First-principles data

We ran r²SCAN+U and PBEsol+U on TbCu3Fe4O12 (space group Im-3) and found that its low-frequency dielectric constant is 34.7.